DFT results

DFT-HSE06 run on RbB4CN3 (space group Cmcm) finished: computed energy gap = 2.29 eV
DFT-HSE06 run on Ca2 Cs1 Na1 O10 Re2 (space group P21/m) finished: computed energy gap = 3.25 eV
DFT-HSE06 run on Mo1 N1 Nb3 O27 Y12 (space group P1) finished: computed energy gap = 2.19 eV
DFT-HSE06 run on O6 Sn1 Ti2 (space group Pbcn) finished: computed energy gap = 3.94 eV
DFT-r2SCAN run on Mn2 Si1 (space group Cmcm) finished: computed energy gap = 0.00 eV
DFT-r2SCAN run on B3 Cr1 V1 (space group Cmcm) finished: computed energy gap = 0.00 eV
DFT-HSE06 run on HfZrO4 (space group P-1) finished: computed energy gap = 6.11 eV
DFT-r2SCAN run on B4 In1 K1 Nb2 O12 (space group Pc) finished: computed energy gap = 3.13 eV
DFT-HSE06 run on Ca1 Hg2 O2 (space group Cmc21) finished: computed energy gap = 2.38 eV
DFT-r2SCAN run on Al1 C3 Li1 Si2 (space group Cmc21) finished: computed energy gap = 2.73 eV
DFT-r2SCAN run on In4 O8 Ti1 (space group R3) finished: computed energy gap = 2.46 eV
DFT-HSE06 run on Ba1 Ca1 Se8 Si4 Sr8 (space group R-3m) finished: computed energy gap = 0.00 eV